SbAs [R-3m] by r²SCAN+D4 → volume 26.3 Å³ per atom
NiTeO4 [Pnc2] by PBE0 → volume 10.8 Å³ per atom
SrNb [Pbcm] by DFT (r2SCAN) → volume 35.6 Å³ per atom
Tl8BaCaTe6 [I4/m] by r²SCAN+rVV10 → volume 33.4 Å³ per atom
CaMg5Bi3 [P-3m1] by DFT (r2SCAN) → volume 28.4 Å³ per atom
Ni3GaAs3 [P3m1] by r²SCAN+rVV10 → volume 15.6 Å³ per atom
ordered Sr0.6Ca0.4O [P4/nmm] by DFT (r2SCAN) → volume 15.9 Å³ per atom
Ti3NbGe2 [P-62m] by DFT (r2SCAN) → volume 16.3 Å³ per atom
Y3Fe4Ge2Si4 [Cmmm] by DFT (r2SCAN) → volume 16.7 Å³ per atom
Zn3O2(CO3) [P63/mmc] by r²SCAN+rVV10 → volume 11.4 Å³ per atom
MnRuO4 [I41md] by r²SCAN+U → volume 10.0 Å³ per atom
NaV(SO4)F2 [P21/c] by r²SCAN+U → volume 13.0 Å³ per atom
RuAl2Ge [Pna21], NSP calculation by DFT (r2SCAN) → volume 15.6 Å³ per atom
Ba3Sc2P4 [C2/c] by DFT (r2SCAN) → volume 29.2 Å³ per atom
Ag4ZnS3 [Pm] by r²SCAN+rVV10 → volume 19.7 Å³ per atom
PdGaF7 [Imma] by r²SCAN+rVV10 → volume 13.0 Å³ per atom